DFT results

| Crystal | Symmetry | Functional | Result |
|---|---|---|---|
| NaBaLaBr6 | P-31c | r2SCAN+rVV10 | density of states effective mass for electrons 41 m₀; N_c at 300 K 6.6e+21 cm^-3; energy offset of the second conduction band from the first 0.00 eV; effective mass (holes) 5.0 m₀; hole DOS effective mass 11 m₀; VB effective density of states at 300 K 8.6e+20 cm^-3 |
| Mg3Nb6O11 | P-3m1 | r2SCAN meta-GGA | density of states effective mass for electrons 2.8 m₀; N_c at 300 K 1.2e+20 cm^-3; energy offset of the second conduction band from the first 1.14 eV; effective mass (holes) 2.1 m₀; hole DOS effective mass 3.2 m₀; VB effective density of states at 300 K 1.5e+20 cm^-3 |
| triclinic TlGeClF6 | P1 | r2SCAN meta-GGA | density of states effective mass for electrons 0.58 m₀; N_c at 300 K 1.1e+19 cm^-3; effective mass (holes) 19 m₀; hole DOS effective mass 22 m₀; VB effective density of states at 300 K 2.6e+21 cm^-3; splitting of the top two valence bands 0.21 eV |
| triclinic Ba2As2O7 | P-1 | r2SCAN meta-GGA | density of states effective mass for electrons 0.51 m₀; N_c at 300 K 9.1e+18 cm^-3; energy offset of the second conduction band from the first 0.70 eV; effective mass (holes) 40 m₀; hole DOS effective mass 14 m₀; VB effective density of states at 300 K 1.3e+21 cm^-3 |